{"formula": "CsSbF4", "sg": "Pmmn", "xc": "r2SCAN+rVV10", "density [g/cm³]": 3.64, "energy above competing phases [meV/atom]": 95, "cohesive energy [eV/atom]": 3.88}
{"formula": "SrInAl", "sg": "Pnma", "xc": "r2SCAN, for the best-conducting or the mean polarisation", "energy of the lowest plasmon for the best-conducting or the mean polarisation [eV]": 11.49}